Simulation summary

Crystal & Case & Method & Remark & Initial-state In 1s core-level binding energy shift relative to the In average in the defect-free film [eV] & In 1s binding energy shift without final-state effects, relative to the same atom in the absence of the defect [eV] \\
\hline
amorphous oxide of In and Zn in the atomic ratio 2:1 & In atom (bonded to 6 O; 3.93 Å from the defect) at an O vacancy holding two H (charge 0; as two H on metals; the missing O was bonded to 2 In and 2 Zn; nearest metals Zn at 2.1 Å, In at 2.3 Å, In at 2.5 Å, In at 3.0 Å and Zn at 3.3 Å) & r²SCAN & not checked against measurements; a learned potential made the glass; includes a lasting rearrangement of the glass; with the core hole its sign may differ & -0.44 & -0.30 \\
a-In$_2$O$_3$ & In atom (bonded to 5 O; 3.98 Å from the defect) at an O vacancy with one H 2.8 Å away (charge -1; as H on metal; the missing O was bonded to 4 In; the metals nearest to the vacant site are In at 1.8 Å, In at 2.1 Å, In at 2.1 Å, In at 2.6 Å and In at 3.7 Å) & r²SCAN & not checked against measurements; a learned potential made the glass; it may ionize in a larger cell; metals trap two of the electrons, and in HSE06 such forms are almost never as stable as charge +1; without the cell's charged background, about 0.2 eV higher per unit of positive charge; with the core hole its sign may differ & 0.00 & 0.09 \\